First-principles data

According to r2SCAN, the K2H7P3O9(001) surface in P-1, triclinic (outermost layer KO2, subsurface K) has a surface energy σ of 0.3 J m⁻².

According to r2SCAN+rVV10, the (001) surface of Sn3WO6 in C2/c (ending in O over Sn) has a computed surface electronic gap of 2.09 eV.

At the r2SCAN+rVV10 with HSE06 band edges level, O vacancy in BaSn2O2(OH)2 in P21/m (site 4f at 0.15 0.5 0.72, in equilibrium with the phases into which the crystal would decompose) (remark: further charges may be stable) shows a formation energy ΔEf with the Fermi level at the center of the bandgap of 1.43 eV.

At the HSE06 level, Nb on Zr's site in monoclinic ZrO2 in P21/c shows a μ_spin(q = +1) of 0 Bohr magnetons, a μ_spin(q = 0) of 1 Bohr magnetons and a μ_spin(q = -1) of 2 Bohr magnetons.